Calculated properties

compound  symmetry  method  remark  frequency of the lowest Γ-point optical mode (negative values denote imaginary frequencies) [1/cm]
Zr3Ag5 intermetallic  P4/mmm, no. 123  EAM (force field)  doubtful: it relaxed to a cell whose proportions differ from the given one's by over 8%  60.62